Calculated properties

| Compound | Symmetry | Functional | Result |
|---|---|---|---|
| V2H | C2/m | r²SCAN | frequency of the highest optical mode at q = 0 neglecting LO–TO splitting 1904 cm^-1; frequency of the lowest-lying optical mode 242 cm^-1; vibrational frequency of hydrogen moving in phase with its own copies 1129 cm^-1 |
| ordered Ba₀.₇₅Ca₀.₂₅Br₂ | P4̄3m, no. 215 | r²SCAN+rVV10 | formation energy from the elements -2.44 eV/atom |
| Sc2TiO5 | Cmcm | r²SCAN | cell volume per atom 12.5 Å³ per atom |
| chalcopyrite AgFeSe₂ | - | HSE | cell volume per atom 24.6 Å³ per atom |
| thallium chloroplatinate | Fm3̄m, no. 225 | G0W0 with spin-orbit coupling | computed Eg 3.49 eV |
| NbO₂(ClO₂) | P2₁/m, no. 11 | r²SCAN+rVV10 | net spin moment 0.00 Bohr magnetons per atom |
| indium selenochloride | P2₁/m, no. 11 | r²SCAN+rVV10 | computed Eg 1.82 eV |
| LiAuSe | Cmme, no. 67 | r²SCAN+rVV10 | mass density 7.38 g/cm^3; energy relative to the most stable decomposition products 64 meV per atom; cohesive energy 3.39 eV/atom |